| formula | space group | system | method | result |
|---|---|---|---|---|
| Ag8MgAl7O16 | C2/m, no. 12 | (24-1) face | the study of adsorption in BEEF-vdW (on RPBE's structures) | Bayesian error estimate σ for the adsorption energy of oxygen (BEEF-vdW) 0.15 eV; BEEF-vdW ensemble standard deviation of the OOH adsorption energy 0.33 eV; BEEF-vdW error estimate for the adsorption energy of O relative to that of OOH 0.28 eV |
| PdAuAl | P-62m, no. 189 | - | r2SCAN+rVV10 | formation energy -0.62 eV/atom |